Relaxed structures from a DFT study of interstitial C at the C core of the basal 90° Shockley partial in SiC (P63mc)

They can include metastable forms and reference structures, such as a clean host or a free molecule. Learned potentials proposed many of the starting structures, and made any amorphous part.

The defect in the dipole's cell (C449Si448), relaxed in r2SCAN:
897
Lattice="19.5304 -20.1947 -1.4829 17.7455 20.1947 1.5496 0 0 12.3107" pbc="T T T"
C 7.018 -2.968 -0.065
Si 5.335 -2.242 -0.089
C 19.095 -17.97 -0.03
Si 20.891 -17.345 -0.029
C 20.978 -15.45 -0.007
C 15.686 -15.426 -0.013
Si 17.46 -14.802 -0.006
Si 22.771 -14.824 0
C 17.498 -12.909 0.014
C 22.812 -12.918 0.024
Si 15.736 -12.278 0.014
Si 21.039 -12.285 0.022
Si 26.387 -12.311 0.045
C 10.429 -10.416 0.024
C 15.737 -10.399 0.032
C 21.052 -10.39 0.04
Si 13.964 -9.783 0.032
Si 19.272 -9.761 0.04
Si 24.619 -9.746 0.049
C 8.65 -7.95 0.01
C 13.945 -7.905 0.049
Si 10.424 -7.357 0.038
C 31.811 -5.318 0.028
Si 6.937 -4.847 -0.026
Si 28.18 -4.576 0.036
C 33.732 -2.813 -0.004
C 28.169 -2.602 0.001
Si 31.964 -2.151 -0.021
C 26.399 -10.394 0.051
C 19.252 -7.864 0.058
C 24.616 -7.829 0.064
C 29.972 -7.825 0.051
Si 15.701 -7.264 0.057
Si 21.024 -7.231 0.064
Si 26.4 -7.177 0.065
C 10.422 -5.506 0.059
C 15.653 -5.381 0.08
C 20.972 -5.339 0.084
C 26.384 -5.256 0.08
Si 12.168 -4.846 0.075
Si 17.401 -4.731 0.085
Si 22.741 -4.693 0.093
C 12.144 -2.98 0.112
C 17.292 -2.839 0.107
C 22.626 -2.799 0.122
Si 10.395 -2.477 0.122
Si 15.5 -2.226 0.113
Si 20.8 -2.188 0.115
Si 26.227 -2.075 0.131
C 15.284 -0.339 0.138
C 20.584 -0.304 0.134
Si 18.779 0.322 0.121
C 10.259 -0.643 0.227
Si 13.467 0.274 0.167
Si 24.05 0.37 0.193
C 25.843 -0.22 0.299
C 9 -0.12 0.601
C 29.618 -0.195 1.303
C 7.965 -0.622 1.381
C 2.907 -0.318 1.42
Si 4.728 0.294 1.385
Si 31.408 0.385 1.426
C 4.913 2.186 1.445
Si 6.738 2.8 1.449
Si 18.238 -17.333 1.511
C 23.649 -15.466 1.537
C 18.324 -15.442 1.53
Si 14.831 -14.778 1.529
Si 20.106 -14.811 1.535
C 14.856 -12.895 1.55
Si 7.768 -7.348 1.543
C 7.78 -5.489 1.532
C 4.432 -2.873 1.462
C 30.997 -2.76 1.531
Si 7.842 -2.462 1.524
Si 2.704 -2.214 1.46
Si 34.665 -2.186 1.528
Si 29.208 -2.051 1.5
C 34.872 -0.293 1.491
Si 36.674 0.333 1.505
C 31.583 2.274 1.499
Si 33.356 2.881 1.514
Si 28.165 3.021 1.525
C 6.806 4.699 1.501
C 28.178 4.869 1.541
Si 29.947 5.45 1.539
C 12.205 9.776 1.549
Si 10.429 10.438 1.542
C 15.799 12.309 1.531
C 21.1 12.285 1.538
Si 17.583 12.931 1.53
Si 22.872 12.89 1.541
Si 12.241 12.974 1.528
C 17.642 14.824 1.51
C 22.91 14.768 1.519
Si 14.097 15.484 1.505
Si 19.432 15.452 1.507
C 19.549 17.349 1.478
Si 17.805 17.995 1.476
C 20.149 -12.912 1.557
C 25.483 -12.936 1.579
Si 13.091 -12.273 1.551
Si 18.381 -12.283 1.557
Si 23.708 -12.29 1.569
C 13.088 -10.407 1.568
C 18.389 -10.395 1.575
C 23.724 -10.385 1.584
Si 11.314 -9.808 1.566
Si 16.614 -9.767 1.575
Si 21.941 -9.753 1.583
Si 27.291 -9.746 1.593
C 11.304 -7.946 1.577
C 16.591 -7.878 1.594
C 21.929 -7.85 1.6
C 27.296 -7.818 1.601
Si 13.06 -7.307 1.593
Si 18.355 -7.245 1.6
Si 23.708 -7.209 1.606
Si 29.079 -7.171 1.589
C 13.03 -5.437 1.62
C 18.301 -5.357 1.621
C 23.668 -5.31 1.625
C 29.092 -5.236 1.577
Si 9.546 -4.912 1.598
Si 14.763 -4.76 1.624
Si 20.059 -4.715 1.628
Si 30.923 -4.661 1.564
Si 25.447 -4.645 1.629
C 9.56 -3.065 1.646
Si 18.136 -2.203 1.649
C 10.519 2.087 1.635
C 15.943 2.199 1.64
C 21.252 2.229 1.642
C 26.43 2.39 1.637
Si 12.312 2.774 1.634
Si 17.705 2.837 1.633
Si 22.989 2.877 1.643
C 12.239 4.674 1.596
C 17.617 4.725 1.607
C 22.922 4.761 1.609
Si 8.622 5.284 1.553
Si 14.022 5.332 1.597
Si 19.381 5.365 1.605
Si 24.664 5.432 1.596
C 8.634 7.219 1.551
C 13.992 7.239 1.575
C 19.34 7.258 1.583
C 24.643 7.302 1.578
C 29.953 7.319 1.559
Si 12.202 7.862 1.566
Si 17.559 7.879 1.577
Si 22.869 7.895 1.58
Si 28.18 7.921 1.563
C 17.55 9.77 1.557
C 22.856 9.767 1.565
Si 15.776 10.407 1.551
Si 21.089 10.398 1.558
Si 26.398 10.381 1.568
C 14.672 -2.867 1.653
C 19.942 -2.822 1.651
C 25.354 -2.746 1.667
Si 12.891 -2.277 1.665
Si 23.491 -2.157 1.666
C 12.624 -0.39 1.74
C 17.933 -0.318 1.662
C 23.223 -0.279 1.718
Si 16.122 0.306 1.672
Si 21.424 0.338 1.677
Si 10.766 0.2 1.849
Si 26.624 0.545 1.881
Si 28.831 0.548 2.806
Si 7.278 0.244 2.853
C 19.094 -17.971 3.049
C 6.974 -3.024 3.047
Si 5.302 -2.265 3.009
C 5.499 -0.364 2.951
C 32.233 -0.264 2.979
Si 2.053 0.321 2.972
Si 34.03 0.348 3.025
C 7.639 2.12 2.978
C 2.226 2.213 2.991
C 29.006 2.394 3.043
Si 4.037 2.83 2.99
Si 30.765 2.943 3.045
Si 5.921 5.347 3.039
C 14.973 14.84 3.048
Si 16.775 15.464 3.045
C 16.89 17.362 3.02
Si 20.89 -17.344 3.052
C 15.686 -15.426 3.065
C 20.977 -15.45 3.072
Si 17.459 -14.802 3.071
Si 22.769 -14.823 3.079
C 17.498 -12.909 3.091
C 22.811 -12.917 3.102
Si 15.735 -12.278 3.092
Si 21.039 -12.285 3.1
Si 26.386 -12.31 3.123
C 10.429 -10.416 3.102
C 15.737 -10.399 3.11
C 21.051 -10.39 3.117
C 26.399 -10.393 3.129
Si 13.964 -9.783 3.111
Si 19.272 -9.76 3.118
Si 24.619 -9.745 3.127
C 8.649 -7.951 3.087
C 13.946 -7.906 3.129
C 19.253 -7.864 3.136
C 24.616 -7.829 3.141
C 29.972 -7.826 3.129
Si 10.421 -7.355 3.115
Si 15.7 -7.263 3.136
Si 21.024 -7.231 3.142
Si 26.4 -7.176 3.143
C 10.413 -5.503 3.136
C 31.811 -5.318 3.106
Si 6.92 -4.878 3.071
Si 28.18 -4.575 3.113
C 33.732 -2.813 3.073
C 28.17 -2.602 3.079
Si 31.965 -2.151 3.056
C 34.2 2.238 3.051
Si 9.528 2.678 3.129
C 9.52 4.617 3.11
C 14.936 4.708 3.142
C 20.277 4.738 3.148
C 25.545 4.832 3.136
C 30.81 4.816 3.073
Si 11.316 5.291 3.125
Si 16.711 5.352 3.141
Si 22.032 5.382 3.144
Si 27.3 5.466 3.091
C 11.308 7.216 3.106
C 16.671 7.251 3.119
C 21.996 7.268 3.122
C 27.295 7.327 3.1
Si 9.528 7.864 3.091
Si 14.884 7.871 3.112
Si 20.22 7.883 3.118
Si 25.52 7.913 3.113
C 9.536 9.788 3.081
C 14.881 9.771 3.092
C 20.207 9.767 3.099
C 25.511 9.774 3.108
Si 13.104 10.415 3.086
Si 18.437 10.403 3.093
Si 23.738 10.387 3.101
C 13.125 12.327 3.07
C 18.456 12.299 3.073
C 23.74 12.261 3.084
Si 14.918 12.943 3.067
Si 20.232 12.918 3.073
C 20.286 14.808 3.051
Si 22.068 15.422 3.05
C 15.652 -5.379 3.159
C 20.972 -5.339 3.162
C 26.385 -5.256 3.157
Si 12.143 -4.822 3.155
Si 17.399 -4.73 3.164
Si 22.741 -4.693 3.17
C 12.086 -2.934 3.194
C 17.288 -2.837 3.186
C 22.626 -2.799 3.2
Si 10.318 -2.401 3.22
Si 15.494 -2.222 3.194
Si 20.8 -2.187 3.193
Si 26.228 -2.075 3.208
C 15.271 -0.336 3.219
C 20.584 -0.304 3.212
Si 18.779 0.322 3.199
C 13.249 2.167 3.186
C 18.609 2.215 3.176
C 23.868 2.26 3.188
Si 15.023 2.816 3.174
Si 20.36 2.851 3.175
Si 25.57 2.971 3.174
Si 13.446 0.275 3.261
Si 24.051 0.37 3.27
C 25.844 -0.22 3.377
C 9.887 -0.568 3.478
C 8.27 -0.549 4.173
C 29.618 -0.195 4.381
Si 7.879 -2.391 4.535
Si 2.694 -2.215 4.547
C 2.885 -0.318 4.519
Si 4.689 0.297 4.492
Si 31.407 0.385 4.504
C 4.913 2.19 4.526
Si 6.754 2.786 4.53
C 17.992 19.89 4.528
Si 18.237 -17.333 4.589
C 23.648 -15.464 4.616
C 18.323 -15.441 4.607
Si 14.831 -14.778 4.607
Si 20.104 -14.81 4.613
C 14.856 -12.895 4.627
C 20.148 -12.912 4.634
Si 13.091 -12.273 4.629
Si 18.381 -12.283 4.634
Si 23.709 -12.29 4.646
C 13.088 -10.408 4.645
Si 11.313 -9.807 4.643
Si 7.768 -7.357 4.625
C 7.781 -5.504 4.614
Si 30.923 -4.661 4.642
C 4.415 -2.883 4.552
C 30.997 -2.76 4.608
Si 34.664 -2.186 4.607
Si 29.208 -2.051 4.578
C 34.871 -0.293 4.57
Si 36.672 0.332 4.586
C 31.583 2.274 4.577
Si 33.356 2.881 4.591
Si 28.165 3.02 4.603
C 6.808 4.688 4.577
C 28.178 4.869 4.619
Si 8.621 5.286 4.633
Si 29.947 5.45 4.617
C 8.633 7.219 4.629
C 29.953 7.319 4.637
Si 12.202 7.862 4.643
Si 28.18 7.921 4.641
C 12.205 9.776 4.626
C 17.55 9.77 4.635
C 22.856 9.767 4.642
Si 10.429 10.438 4.62
Si 15.775 10.406 4.628
Si 21.087 10.395 4.636
Si 26.398 10.38 4.645
C 15.798 12.308 4.609
C 21.095 12.279 4.616
Si 17.582 12.93 4.608
Si 22.866 12.88 4.619
Si 12.241 12.973 4.606
C 17.641 14.823 4.588
C 22.896 14.752 4.6
Si 14.097 15.484 4.583
Si 19.431 15.451 4.586
C 19.547 17.349 4.558
Si 17.803 17.994 4.554
C 25.484 -12.938 4.655
C 18.388 -10.395 4.652
C 23.724 -10.386 4.661
Si 16.614 -9.767 4.653
Si 21.942 -9.753 4.66
Si 27.291 -9.744 4.671
C 11.303 -7.944 4.653
C 16.592 -7.878 4.671
C 21.93 -7.85 4.678
C 27.296 -7.817 4.678
Si 13.057 -7.3 4.667
Si 18.355 -7.244 4.677
Si 23.708 -7.208 4.683
Si 29.08 -7.17 4.666
C 13.023 -5.426 4.691
C 18.301 -5.357 4.698
C 23.668 -5.31 4.703
C 29.092 -5.236 4.654
Si 9.541 -4.916 4.678
Si 14.757 -4.755 4.699
Si 20.059 -4.714 4.705
Si 25.448 -4.645 4.707
C 9.554 -3.082 4.734
C 14.657 -2.862 4.727
C 19.942 -2.821 4.728
C 25.355 -2.746 4.744
Si 12.871 -2.263 4.743
Si 18.135 -2.202 4.726
Si 23.492 -2.156 4.743
C 17.931 -0.317 4.739
Si 16.119 0.308 4.747
C 10.501 2.081 4.713
C 15.943 2.201 4.717
C 21.252 2.23 4.719
C 26.43 2.39 4.715
Si 12.301 2.765 4.711
Si 17.705 2.837 4.71
Si 22.989 2.877 4.72
C 12.234 4.668 4.673
C 17.616 4.726 4.684
C 22.922 4.761 4.687
Si 14.019 5.329 4.674
Si 19.381 5.365 4.682
Si 24.664 5.432 4.673
C 13.991 7.237 4.653
C 19.34 7.258 4.66
C 24.643 7.302 4.656
Si 17.558 7.879 4.655
Si 22.869 7.895 4.657
C 12.576 -0.381 4.816
C 23.225 -0.278 4.795
Si 21.426 0.339 4.754
Si 10.692 0.182 4.936
Si 26.624 0.545 4.959
Si 7.474 0.215 5.837
Si 28.831 0.548 5.884
C 5.599 -0.358 5.975
C 7.672 2.112 6.05
C 19.092 -17.969 6.126
Si 20.888 -17.342 6.128
C 15.686 -15.425 6.142
C 20.976 -15.448 6.149
Si 17.459 -14.802 6.149
Si 6.933 -4.852 6.134
C 7.007 -2.976 6.09
Si 5.324 -2.254 6.07
Si 31.964 -2.151 6.134
C 32.232 -0.264 6.057
Si 2.045 0.323 6.059
Si 34.029 0.348 6.103
C 2.225 2.216 6.072
C 34.199 2.238 6.129
C 29.006 2.394 6.12
Si 4.039 2.835 6.069
Si 30.765 2.943 6.123
Si 5.922 5.342 6.115
C 13.125 12.327 6.147
Si 14.918 12.943 6.145
C 14.973 14.84 6.126
C 20.282 14.804 6.131
Si 22.06 15.416 6.133
Si 16.775 15.464 6.123
C 16.889 17.362 6.099
Si 22.767 -14.82 6.156
C 17.497 -12.908 6.169
C 22.81 -12.916 6.179
Si 15.735 -12.277 6.17
Si 21.038 -12.284 6.177
Si 26.387 -12.308 6.199
C 10.429 -10.417 6.179
C 15.736 -10.398 6.187
C 21.051 -10.389 6.195
C 26.399 -10.392 6.206
Si 13.964 -9.781 6.187
Si 19.272 -9.76 6.195
Si 24.619 -9.745 6.204
C 8.65 -7.954 6.167
C 13.944 -7.903 6.203
C 19.253 -7.864 6.213
C 24.616 -7.829 6.219
C 29.972 -7.825 6.206
Si 10.422 -7.357 6.193
Si 15.7 -7.261 6.212
Si 21.025 -7.23 6.219
Si 26.4 -7.176 6.221
C 10.414 -5.507 6.214
C 15.65 -5.378 6.233
C 20.973 -5.339 6.239
C 26.385 -5.256 6.235
C 31.811 -5.318 6.184
Si 12.143 -4.821 6.233
Si 17.398 -4.729 6.24
Si 22.742 -4.693 6.248
Si 28.18 -4.575 6.191
C 33.732 -2.813 6.152
C 28.169 -2.602 6.156
Si 9.539 2.692 6.209
Si 15.022 2.816 6.25
C 9.524 4.626 6.19
C 14.936 4.708 6.219
C 20.278 4.738 6.226
C 25.545 4.832 6.213
C 30.81 4.816 6.151
Si 11.318 5.294 6.204
Si 16.71 5.352 6.218
Si 22.032 5.382 6.222
Si 27.3 5.466 6.169
C 11.309 7.218 6.184
C 16.671 7.251 6.196
C 21.996 7.268 6.2
C 27.295 7.326 6.178
Si 9.529 7.865 6.169
Si 14.884 7.871 6.189
Si 20.22 7.883 6.197
Si 25.52 7.913 6.191
C 9.536 9.789 6.159
C 14.881 9.771 6.17
C 20.206 9.766 6.178
C 25.511 9.773 6.186
Si 13.104 10.415 6.163
Si 18.437 10.402 6.171
Si 23.737 10.385 6.18
C 18.455 12.298 6.151
C 23.739 12.257 6.163
Si 20.23 12.916 6.151
C 12.087 -2.935 6.274
C 17.285 -2.837 6.261
C 22.627 -2.799 6.277
Si 10.322 -2.408 6.302
Si 15.49 -2.221 6.267
Si 20.802 -2.187 6.269
Si 26.228 -2.075 6.286
C 15.264 -0.335 6.29
C 20.587 -0.304 6.287
Si 13.432 0.275 6.328
Si 18.784 0.323 6.273
Si 24.051 0.37 6.348
C 13.246 2.168 6.261
C 18.611 2.215 6.253
C 23.868 2.26 6.266
Si 20.361 2.852 6.253
Si 25.57 2.971 6.252
C 25.844 -0.22 6.455
C 9.897 -0.574 6.586
C 8.31 -0.553 7.254
C 29.618 -0.195 7.459
Si 4.75 0.297 7.541
C 4.434 -2.874 7.621
Si 7.893 -2.385 7.61
Si 2.708 -2.213 7.62
C 2.921 -0.316 7.582
C 34.869 -0.292 7.649
Si 31.407 0.385 7.582
C 4.927 2.189 7.595
Si 6.768 2.777 7.599
C 6.813 4.685 7.649
C 19.543 17.347 7.641
Si 17.8 17.995 7.636
C 17.987 19.891 7.612
Si 18.237 -17.332 7.666
C 23.649 -15.463 7.688
C 18.323 -15.441 7.685
Si 14.831 -14.778 7.685
Si 20.105 -14.81 7.691
C 14.856 -12.895 7.705
C 20.149 -12.911 7.712
C 25.483 -12.932 7.728
Si 13.091 -12.274 7.706
Si 18.381 -12.283 7.712
Si 23.708 -12.288 7.723
C 13.088 -10.408 7.722
C 18.388 -10.395 7.73
C 23.723 -10.384 7.739
Si 11.314 -9.808 7.72
Si 16.614 -9.767 7.73
Si 21.941 -9.752 7.738
Si 27.291 -9.745 7.749
C 11.305 -7.947 7.731
C 16.592 -7.878 7.747
Si 7.768 -7.349 7.699
Si 13.058 -7.301 7.743
Si 29.079 -7.17 7.744
C 7.781 -5.492 7.685
C 29.092 -5.236 7.732
Si 30.923 -4.66 7.719
C 30.996 -2.76 7.686
Si 34.663 -2.186 7.686
Si 29.207 -2.051 7.656
Si 36.669 0.334 7.665
C 31.582 2.274 7.655
Si 33.355 2.881 7.669
Si 28.165 3.02 7.681
C 28.178 4.868 7.696
Si 8.623 5.289 7.713
Si 29.947 5.45 7.695
C 8.633 7.221 7.708
C 13.992 7.238 7.731
C 19.34 7.258 7.738
C 24.643 7.301 7.734
C 29.953 7.318 7.714
Si 12.203 7.863 7.721
Si 17.559 7.879 7.732
Si 22.869 7.894 7.736
Si 28.18 7.921 7.718
C 12.206 9.777 7.704
C 17.55 9.77 7.713
C 22.856 9.766 7.721
Si 10.429 10.438 7.697
Si 15.775 10.406 7.706
Si 21.088 10.396 7.714
Si 26.398 10.379 7.724
C 15.798 12.308 7.687
C 21.099 12.283 7.694
Si 17.582 12.93 7.686
Si 22.871 12.886 7.697
Si 12.241 12.974 7.684
C 17.64 14.823 7.667
C 22.907 14.763 7.677
Si 14.097 15.484 7.661
Si 19.429 15.45 7.666
C 21.929 -7.849 7.755
C 27.296 -7.817 7.756
Si 18.355 -7.244 7.754
Si 23.708 -7.208 7.761
C 13.025 -5.428 7.766
C 18.302 -5.357 7.774
C 23.668 -5.31 7.781
Si 9.545 -4.917 7.755
Si 14.759 -4.756 7.776
Si 20.06 -4.715 7.781
Si 25.447 -4.645 7.785
C 9.562 -3.086 7.815
C 14.662 -2.863 7.803
C 19.944 -2.822 7.804
C 25.354 -2.746 7.822
Si 12.879 -2.264 7.82
Si 18.139 -2.203 7.799
Si 23.492 -2.156 7.821
C 17.939 -0.317 7.809
Si 16.131 0.308 7.813
Si 21.425 0.338 7.832
C 10.509 2.085 7.792
C 15.945 2.201 7.791
C 21.252 2.229 7.797
C 26.43 2.39 7.793
Si 12.307 2.768 7.79
Si 17.706 2.838 7.787
Si 22.989 2.877 7.798
C 12.237 4.671 7.752
C 17.617 4.726 7.762
C 22.922 4.761 7.765
Si 14.021 5.331 7.752
Si 19.381 5.365 7.76
Si 24.664 5.432 7.751
C 12.593 -0.38 7.893
C 23.224 -0.279 7.873
Si 10.714 0.186 8.021
Si 26.624 0.545 8.037
Si 7.494 0.221 8.911
C 5.621 -0.354 9.049
Si 28.83 0.548 8.962
Si 5.336 -2.249 9.147
C 32.231 -0.264 9.135
Si 2.062 0.324 9.125
C 7.675 2.12 9.131
C 2.227 2.216 9.143
Si 4.039 2.833 9.136
C 19.095 -17.969 9.202
Si 20.891 -17.343 9.204
C 15.686 -15.425 9.22
C 20.978 -15.449 9.226
Si 17.459 -14.802 9.227
Si 22.77 -14.823 9.232
C 17.498 -12.909 9.247
Si 15.736 -12.278 9.247
C 8.649 -7.951 9.243
Si 6.938 -4.846 9.211
C 7.019 -2.97 9.17
C 33.731 -2.813 9.23
C 28.169 -2.602 9.234
Si 31.964 -2.151 9.212
Si 34.027 0.349 9.182
C 34.199 2.239 9.207
C 29.006 2.394 9.198
Si 30.764 2.943 9.201
C 30.81 4.816 9.228
Si 5.921 5.351 9.184
Si 27.3 5.466 9.246
Si 9.529 7.866 9.247
C 9.536 9.79 9.237
C 14.881 9.771 9.248
Si 13.104 10.415 9.241
Si 18.438 10.403 9.249
C 13.125 12.327 9.225
C 18.457 12.299 9.228
C 23.74 12.26 9.24
Si 14.918 12.943 9.222
Si 20.233 12.918 9.229
C 14.973 14.84 9.204
C 20.287 14.807 9.208
Si 22.069 15.423 9.207
Si 16.774 15.464 9.202
C 16.888 17.362 9.179
C 22.812 -12.917 9.257
Si 21.039 -12.285 9.255
Si 26.387 -12.31 9.277
C 10.429 -10.416 9.257
C 15.737 -10.399 9.265
C 21.051 -10.39 9.273
C 26.398 -10.393 9.284
Si 13.965 -9.783 9.264
Si 19.272 -9.76 9.273
Si 24.619 -9.745 9.282
C 13.946 -7.906 9.278
C 19.252 -7.864 9.29
C 24.616 -7.829 9.297
C 29.972 -7.825 9.284
Si 10.423 -7.36 9.269
Si 15.701 -7.263 9.288
Si 21.024 -7.23 9.297
Si 26.4 -7.176 9.298
C 10.418 -5.511 9.29
C 15.654 -5.381 9.308
C 20.972 -5.339 9.317
C 26.385 -5.256 9.313
C 31.811 -5.318 9.261
Si 12.148 -4.827 9.309
Si 17.402 -4.731 9.316
Si 22.741 -4.693 9.325
Si 28.18 -4.575 9.269
C 12.099 -2.942 9.35
C 17.295 -2.839 9.336
Si 15.505 -2.223 9.339
Si 20.801 -2.188 9.347
C 13.256 2.169 9.337
C 18.609 2.214 9.33
C 23.868 2.26 9.344
Si 9.546 2.692 9.289
Si 15.027 2.82 9.326
Si 20.36 2.851 9.33
Si 25.57 2.971 9.33
C 9.527 4.627 9.269
C 14.939 4.711 9.297
C 20.277 4.738 9.304
C 25.545 4.832 9.291
Si 11.32 5.296 9.281
Si 16.712 5.354 9.295
Si 22.032 5.382 9.3
C 11.31 7.22 9.262
C 16.672 7.252 9.274
C 21.996 7.268 9.278
C 27.295 7.327 9.255
Si 14.885 7.872 9.267
Si 20.22 7.884 9.274
Si 25.52 7.912 9.269
C 20.207 9.768 9.256
C 25.511 9.773 9.264
Si 23.738 10.386 9.257
C 22.626 -2.799 9.355
Si 10.336 -2.41 9.376
Si 26.227 -2.075 9.364
C 15.3 -0.337 9.354
C 20.585 -0.304 9.366
Si 13.491 0.275 9.38
Si 18.781 0.322 9.351
Si 24.05 0.37 9.426
C 25.843 -0.22 9.533
C 9.923 -0.572 9.661
C 8.34 -0.548 10.32
C 29.618 -0.195 10.537
Si 4.751 0.301 10.61
Si 18.238 -17.333 10.743
C 4.437 -2.871 10.695
Si 7.908 -2.371 10.695
Si 2.711 -2.211 10.694
Si 29.207 -2.051 10.734
C 2.922 -0.315 10.654
C 34.872 -0.292 10.725
Si 36.674 0.333 10.738
Si 31.407 0.385 10.66
C 4.918 2.194 10.665
C 31.582 2.274 10.733
Si 6.741 2.814 10.663
Si 33.355 2.881 10.747
C 6.808 4.708 10.716
C 17.642 14.824 10.744
Si 14.096 15.484 10.739
Si 19.433 15.452 10.741
C 19.55 17.35 10.714
Si 17.805 17.995 10.711
C 17.997 19.892 10.683
C 23.65 -15.467 10.768
C 18.324 -15.441 10.763
Si 14.831 -14.778 10.762
Si 20.106 -14.811 10.768
C 14.856 -12.895 10.783
C 20.149 -12.912 10.79
C 25.484 -12.936 10.809
Si 13.091 -12.273 10.784
Si 18.382 -12.283 10.79
Si 23.709 -12.29 10.801
C 13.089 -10.407 10.8
C 18.389 -10.395 10.808
C 23.724 -10.385 10.816
Si 11.314 -9.808 10.799
Si 16.614 -9.767 10.808
Si 21.941 -9.753 10.816
Si 27.291 -9.745 10.826
C 11.305 -7.947 10.809
C 16.591 -7.878 10.825
C 21.929 -7.85 10.833
C 27.296 -7.817 10.834
Si 7.768 -7.35 10.776
Si 13.061 -7.308 10.819
Si 18.355 -7.245 10.832
Si 23.708 -7.209 10.839
Si 29.079 -7.171 10.822
C 7.783 -5.494 10.762
C 13.034 -5.439 10.839
C 29.092 -5.236 10.81
Si 9.548 -4.923 10.828
Si 30.923 -4.661 10.797
C 30.996 -2.76 10.764
Si 34.665 -2.186 10.762
Si 28.165 3.021 10.759
C 12.241 4.675 10.829
C 17.617 4.726 10.84
C 22.922 4.761 10.843
C 28.178 4.869 10.774
Si 8.625 5.29 10.79
Si 14.023 5.332 10.83
Si 19.381 5.365 10.838
Si 24.664 5.432 10.829
Si 29.947 5.45 10.772
C 8.634 7.223 10.785
C 13.993 7.24 10.809
C 19.34 7.258 10.816
C 24.643 7.301 10.812
C 29.953 7.319 10.792
Si 12.203 7.863 10.8
Si 17.559 7.879 10.81
Si 22.869 7.895 10.813
Si 28.18 7.921 10.796
C 12.206 9.777 10.782
C 17.55 9.771 10.791
C 22.856 9.767 10.798
Si 10.429 10.438 10.775
Si 15.776 10.407 10.784
Si 21.089 10.398 10.791
Si 26.398 10.38 10.801
C 15.799 12.309 10.764
C 21.1 12.285 10.771
Si 17.583 12.931 10.763
Si 22.872 12.89 10.774
Si 12.241 12.974 10.762
C 22.911 14.767 10.754
C 18.301 -5.357 10.853
C 23.668 -5.31 10.858
Si 14.768 -4.762 10.851
Si 20.059 -4.715 10.86
Si 25.447 -4.645 10.863
C 9.572 -3.094 10.885
C 14.684 -2.871 10.876
C 19.943 -2.822 10.883
C 25.354 -2.746 10.9
Si 12.91 -2.279 10.887
Si 18.138 -2.204 10.88
Si 23.491 -2.157 10.899
C 12.697 -0.39 10.924
C 17.936 -0.319 10.892
Si 16.127 0.306 10.897
Si 21.424 0.338 10.91
C 10.524 2.072 10.868
C 15.944 2.2 10.871
C 21.251 2.229 10.875
C 26.43 2.39 10.871
Si 12.313 2.776 10.867
Si 17.706 2.837 10.865
Si 22.988 2.877 10.876
C 23.223 -0.279 10.951
Si 10.898 0.185 11.008
Si 26.624 0.545 11.114
Si 7.491 0.355 11.984
Si 28.83 0.548 12.04
C 5.609 -0.347 12.122
C 32.232 -0.264 12.212
Si 2.059 0.323 12.199
C 2.228 2.215 12.221
C 7.613 2.212 12.203
Si 4.041 2.83 12.217
Si 34.03 0.348 12.258
C 34.2 2.239 12.284
C 29.006 2.394 12.276
Si 30.765 2.943 12.279
C 9.527 4.617 12.342
C 30.81 4.816 12.306
Si 5.923 5.346 12.267
Si 27.3 5.467 12.324
C 11.309 7.219 12.339
C 27.295 7.327 12.333
Si 9.529 7.866 12.325
Si 14.885 7.872 12.345
Si 25.52 7.913 12.346
C 9.536 9.789 12.315
C 14.882 9.772 12.326
C 20.207 9.768 12.333
C 25.511 9.774 12.341
Si 13.104 10.415 12.319
Si 18.438 10.404 12.326
Si 23.738 10.387 12.334
C 13.125 12.327 12.303
C 18.457 12.299 12.306
C 23.74 12.261 12.318
Si 14.918 12.943 12.3
Si 20.234 12.919 12.306
C 14.973 14.84 12.281
C 20.289 14.809 12.285
Si 22.07 15.426 12.283
Si 16.775 15.465 12.278
C 16.89 17.362 12.254
C 13.252 2.166 12.418
C 18.609 2.214 12.409
C 23.868 2.26 12.421
Si 9.523 2.659 12.363
Si 15.026 2.817 12.406
Si 20.36 2.851 12.409
Si 25.57 2.971 12.407
C 14.938 4.709 12.375
C 20.277 4.737 12.382
C 25.545 4.832 12.369
Si 11.316 5.293 12.358
Si 16.712 5.353 12.374
Si 22.032 5.382 12.377
C 16.672 7.251 12.352
C 21.996 7.268 12.355
Si 20.22 7.884 12.352
C 17.996 19.891 13.759
